hydroxylated α-Al2O3(1-102), with 4.1 terminal OH and 4.1 bridging OH per nm², Br atom (bonded to Al of the surface; accepting an H bond from O) of reacted HBr (split into Br (on Al) and H (on O)), coverage 0.82 per nm²
functional: PBEsol ΔSCF on r2SCAN+rVV10 geometries
remark: not checked against measurements; other products may be lower
Br 3d5/2 core-level shift (CLS) from the line of Br bound to H in gas-phase HBr: -3.63 eV

gaseous zirconium tetrabromide (ZrBr4), Br atom (bonded to Zr; one of 4 alike), isolated molecule
functional: all-electron r2SCAN ΔSCF on r2SCAN+rVV10 geometries
remark: its lab check passed, but lacked some of these elements
Br 3d5/2 core-level shift (CLS) from the line of Br bound to H in gas-phase HBr: -1.25 eV